AlBP2 [P-4m2] was studied in DFT (PBEsol), where its volume equals 15.7 Å³/atom.

A neutral O monovacancy (VO) in alpha-cristobalite silicon dioxide (calculated in a cell of 24 atoms) was studied in DFT (LDA), where its mean outward shift of the defect site's first shell of neighbours equals -0.281 Å and its largest shift of a host atom equals 0.976 Å.

Within DFT (PBEsol), a neutral Al monovacancy (VAl) in cubic ordered Cd0.5Zn0.5Al2O4 [F-43m] (calculated in a cell of 28 atoms) is found to have a net spin moment of the cell of 3 μB and a largest spin moment on one atom of 0.418 μB.

A neutral In monovacancy (VIn) (next to 2 P and 2 Sb) in monoclinic In3PSb2 [Cm] (calculated in a cell of 30 atoms) was studied in DFT (PBEsol), where its mean outward shift of the defect site's first shell of neighbours equals -0.351 Å and its largest shift of a host atom equals 0.569 Å.

Within DFT (PBEsol), the (010) surface of AlBN2 [Cm] (8.2 Å film) is found to have a calculated smallest direct gap of 2.135 eV.

The (11-20) surface of CdHgSSe [P3m1] (8.6 Å film) was studied in DFT (PBE), where its mean distance to the nearest neighbour equals 2.555 Å, its distance between the film's outermost nuclei equals 7.017 Å and its shortest distance between two atoms equals 2.495 Å.

Within hybrid DFT (HSE06), orthorhombic SnGeSi4 [Imm2] is found to have a calculated smallest direct gap of 0.979 eV.

Within vdW-DF-cx, neutral antisite Ni on the Sb sublattice (NiSb) (4-fold site) in rhombohedral strontium titanium nickel antimonide SrTiNi2Sb2 [R3m] (calculated in a cell of 24 atoms) is found to have a density of states within about 0.4 eV of the Fermi level of 0.415 states/eV per atom.